compound, case, functional, remark, TS energy vs. gas-phase reactant [eV]
the reaction HCOOH* → HCO* + OH* on Mo(110) precovered with 4.5 N(CH3)2 per nm², 1.12 nm² cell, r²SCAN+rVV10//rev-vdW-DF2, "the same calculation in rev-vdW-DF2 missed its lab check on clean surfaces' barriers; the layer rearranges into a higher form than its reference, and a lower one may exist; any barrier to entering the layer is left out", -0.74
the reaction (CH3)2NNH2* → CH3N(CH2)NH2* + H* on Ru(0001) precovered with 1.3 hfac per nm², "1.59 nm² cell, hfac: hexafluoroacetylacetonate", optB88-vdW//rev-vdW-DF2, the same calculation in rev-vdW-DF2 missed its lab check on clean surfaces' barriers; any barrier to entering the layer is left out, -1.85